Computed values

HgTa₃ [Pm3̄n] / DFT-LDA / density of states within about 0.2 eV of the Fermi level: 1.552 states/eV per atom
Pt₇Te [Fm3̄m] / optB88-vdW / density of states within about 0.2 eV of the Fermi level: 1.481 states/eV per atom
WBaS₄ [I4₁/amd] / RS-DDH / calculated smallest direct gap: 2.927 eV
InCd₃Rh₂ [Fmmm] / r²SCAN / mean distance from Cd to its 4 nearest neighbours: 2.735 Å